Simulation summary

formula; symmetry; case; method; remark; lowest optical phonon frequency at Γ (imaginary shown as negative) [cm^-1]
MnPtP; F-43m; -; DFT-PBE; -; 206.4
trigonal CdMgTe2; P3m1; +1.5% (0001) biaxial strain; DFT-PBEsol; -; 31.06
MoPb2; P6222; -; DFT-PBE; -; 44.14
Ba2HgTeO6; Fm-3m; -; DFT-PBEsol; -; -126.1
trigonal CaBa2Si6; P-3m1; -; PET-OMat-S (machine-learned potential); -; 64.85
orthorhombic TiZnH6; Imma; -; PET-OMat-S (machine-learned potential); doubtful: it relaxed to a cell whose proportions differ from the given one's by over 8%; -257.4
tetragonal SrEuSe2; P4/mmm; -; SevenNet-0 (machine-learned potential); -; 54.27
Pb2SSe; P4/mmm; -2% uniaxial strain along [001]; MACE-MPA-0 (machine-learned potential); -; -48.39
tetragonal HgCd2S3; I-4m2; -; DFT-PBEsol; -; 33.05
cubic RuMoSi; F-43m; -; DFT (r2SCAN); -; 224.8
tetragonal Bi2O2Se; I4/mmm; uniaxial [001] strain of +4.5%; DFT-PBEsol; -; 26.35
monoclinic VTa3O10; Pm; -; MACE-MPA-0+D3(BJ) (machine-learned potential); -; -540.2